Calculated properties

Task: estimate the r2SCAN result for BiFeO3 (BFO) (space group R-3c, No. 167).
Answer: E_f -1.38 eV atom⁻¹